rev-vdW-DF2 run on AlSe, two-dimensional (2D) nanosheet, biaxially strained in plane by -2% finished: ionization potential = 6.19 eV